* Pb₆CdSTe₆ [R3m, no. 160]: MACE-MPA-0 (machine-learned potential) volume per atom 33.2 Å³/atom
* Heusler TaNi₂Al: LDA ΔE_f -0.48 eV/atom
* HfFeNiSi₂ [I4̄m2, no. 119], -2.4% [001] uniaxial strain, lateral dimensions fixed: MS-B86bl density of states N(E) averaged over approximately E_F ± 0.2 eV 0.475 states/eV per atom, strain energy 9.058 meV atom⁻¹, longitudinal stress in uniaxial tension (+) or compression (−) -8.977 GPa
* NbNiIrPt [Pmmm, no. 47]: PET-OMat-S (machine-learned potential) ΔE_f -0.47 eV/atom
* MgTaF6 [Fm-3m]: mBEEF density of states N(E) averaged over approximately E_F ± 0.2 eV 1.724 states/eV per atom
* ScGaAlN₃ [Imm2, no. 44], external pressure of 5 GPa: r²SCAN (remark: without LO-TO splitting) highest optical phonon frequency at Γ 669 1/cm
* wolframite-type ScNbO₄ [P2/c, no. 13]: r²SCAN low-frequency dielectric constant 25.1
* Hf₂SnS₆ [P3̄m1, no. 164], external pressure of 1.5 GPa: r2SCAN+D3(BJ) (remark: without LO-TO splitting) highest optical phonon frequency at Γ 370 1/cm
* ZrTa3Al2C2 [P3m1]: vdW-DF2 volume per atom 15.8 Å³/atom
* Ge₂STe₃ [Cm, no. 8], under biaxial strain of +0.8% in the (001) plane: HSE06+D3(BJ) (remark: doubtful: a label or description may not fit the structure that was computed) calculated energy band gap 0.38 eV
* SrGa₄O₇ [C2/c, no. 15], +1.6% [001] uniaxial strain, lateral dimensions fixed: r²SCAN lowest Γ-point phonon frequency excluding acoustic modes (imaginary reported as negative) 76.64 1/cm
* Sc₃Al₂N₅ [I4/mmm, no. 139]: PET-OMAD-S (machine-learned potential) (remark: without LO-TO splitting) highest optical phonon frequency at Γ 778 1/cm
* Zr₂MoMg [P4/mmm, no. 123]: GGA-PBEsol electrical resistivity at 300 K 36.5 μΩ·cm
* CdHg₂Se₂Te [Imm2, no. 44]: HSE06 (remark: doubtful: the gap is so narrow that the bands may be inverted) m_h* (harmonic average over directions) 0.079 m_e
* Pt₂Cu₅Ni [I4/mmm, no. 139], under biaxial strain of +2% in the (100) plane: EAM (force field) lowest Γ-point phonon frequency excluding acoustic modes (imaginary reported as negative) 52.17 1/cm
* Sn2CGe [Fmm2]: r²SCAN volume per atom 25.2 Å³/atom
* InSbNAs [R3m, no. 160]: LDA volume per atom 21.4 Å³/atom
* SrNiF₆ [R3̄m, no. 166], -4.5% (112̄0) biaxial strain, out-of-plane dimension fixed: GGA-PBEsol (remark: without LO-TO splitting) highest optical phonon frequency at Γ 664 1/cm
* Zn₂HgAsI₃ [Pm, no. 6], under biaxial strain of +1.6% in the (010) plane: HSE06 calculated energy band gap 1.56 eV
* ScCoIr₂B₂ [Cccm, no. 66], under biaxial strain of +1% in the (010) plane: r2SCAN+SOC density of states N(E) averaged over approximately E_F ± 0.4 eV 0.416 states/eV per atom, strain energy 3.300 meV atom⁻¹, average in-plane normal stress (+ tensile, − compressive) 4.363 GPa
* Zr₂Pt₂GaSb [I4̄2d, no. 122], external pressure of 4 GPa: HSE06 calculated lowest direct band-gap energy E_dir 1.478 eV
* Rb₂LiAsF₆ [Fm3̄m, no. 225]: HSE06 (remark: doubtful: it includes the strain energy of another functional's geometry) ΔE_f -2.57 eV/atom
* BaSrLu₂Se₆ [Cm, no. 8]: optB88-vdW (remark: doubtful: it includes the strain energy of another functional's geometry) ΔE_f -1.82 eV/atom
* MgCO₃ [P321, no. 150], +2% strain applied along the [0001] axis: r²SCAN a-axis lattice constant 4.601 angstrom, cell parameter along the c axis 7.767 angstrom, mass density 2.949 g/cm³, average nearest-neighbor distance 1.454 angstrom, d_min(Mg–first shell) 2.098 angstrom, longest Mg bond length in the first coordination shell 2.137 angstrom [expt.: unstrained MgCO3 (magnesite, R-3c): density = 3.037 g/cm³]